With revPBE, we obtain for NaYSe2 [R-3m] (-2.4% biaxial strain in the (0001) plane) an E<sub>strain</sub> of 9.245 meV atom⁻¹ and an average in-plane stress (σ<sub>xx</sub> + σ<sub>yy</sub>)/2 (tensile > 0) of -2.349 GPa.